tetragonal Ga₂Te₅ (digallium pentatelluride) (space group I4/m, tetragonal) by HSE06, on r²SCAN+rVV10's cells => HSE06 energy gap variation ΔEg upon 1% in-plane stretching 64.4 meV